Simulation summary

| Compound | Space group | Case | Theory | Remark | γ_surf [J m-2] |
|---|---|---|---|---|---|
| potassium hexafluoroiridate(V) (KIrF6) | R-3m | (11-20) slab, film thickness 7.6 Å | HISS | doubtful: it includes the strain energy of another functional's geometry | 0.06 |
| Rh4Ni intermetallic | I4/mmm | (001) slab, film thickness 18.2 Å | PET-OMat-S (machine-learned potential) | - | 2.45 |
| CuZnTe2 (copper zinc telluride) | P3m1 | (11-20) slab, film thickness 6.2 Å | HSE06 hybrid DFT | doubtful: it includes the strain energy of another functional's geometry | 0.33 |
| Mg2C3 | C2/m | (010) surface, 7.0 Å film | HSE06 hybrid DFT | - | 0.73 |
| La2AuP2O(110) slab | C2/m | film thickness 11.9 Å | HSEsol+SOC | doubtful: it includes the strain energy of another functional's geometry | 1.22 |
| Sc2SbSe(11-20) slab | P-6m2 | film thickness 7.9 Å | HSE06 hybrid DFT | doubtful: it includes the strain energy of another functional's geometry | 0.92 |
| Ba2GaSe | Cmcm | (001) surface, 6.8 Å film | PET-OMAD-S (machine-learned potential) | - | 0.52 |
| scandium orthovanadate (ScVO4) | P2/c | (010) slab, film thickness 15.6 Å | r2SCAN meta-GGA | - | 0.31 |
| AgZnAsO4(100) slab | I-4 | film thickness 7.5 Å | DFT (PBEsol) | - | 0.66 |
| Ag3Cu2 intermetallic | P4/mmm | (101) slab, film thickness 11.1 Å | EAM (force field) | - | 1.14 |
| BaSrPt2Ga2 intermetallic | P-3m1 | (11-20) slab, film thickness 10.9 Å | optB88-vdW | doubtful: it includes the strain energy of another functional's geometry | 0.90 |
| Cu2SnP2 (copper tin phosphide) | P-3m1 | (10-11) slab, film thickness 8.8 Å | r2SCAN+D3(BJ) | - | 0.81 |
| Ir3PtAl4 | P4/mmm | (110) surface, 8.2 Å film | HISS | doubtful: it includes the strain energy of another functional's geometry | 2.44 |
| Cs2ThI6 (cesium thorium iodide) | Fm-3m | (111) slab, film thickness 13.7 Å | PET-MAD-S 1.6 (machine-learned potential) | - | 0.05 |
| Rb2PdBr4Cl2(101) slab | I4/mmm | film thickness 17.6 Å | DFT (PBEsol) | - | 0.08 |
| BaCuAs (barium copper arsenide) | I4_1md | (100) slab, film thickness 11.0 Å | DFT (PBEsol) | - | 0.90 |
| YIrSi | Pnma | (010) surface, 6.3 Å film | DFT-LDA | doubtful: it includes the strain energy of another functional's geometry | 2.21 |
| NbPt3 intermetallic | Pmmn | (100) slab, film thickness 9.1 Å | DFT (PBEsol) | - | 2.13 |
| V2WMo2 | R-3m | (10-11) surface, 3.6 Å film | r2SCAN meta-GGA | - | 3.22 |
| barium boride (BaB6) | Pm-3m | (311) slab, film thickness 3.8 Å | HSE12s | doubtful: it includes the strain energy of another functional's geometry | 2.06 |
| Mg6Pt5Ag intermetallic | P2/m | (001) slab, film thickness 13.7 Å | PET-OMAD-S (machine-learned potential) | - | 1.24 |
| YScInAl intermetallic | F-43m | (110) slab, film thickness 12.5 Å | r2SCAN+SOC | - | 1.06 |
| rubidium calcium trichloride (RbCaCl3) | P4/mbm | (101) slab, film thickness 8.7 Å | DFT-LDA | doubtful: it includes the strain energy of another functional's geometry | 0.44 |
| CuCo2As2O8(001) slab | P-1 | film thickness 18.7 Å | r2SCAN+rVV10 | - | 0.65 |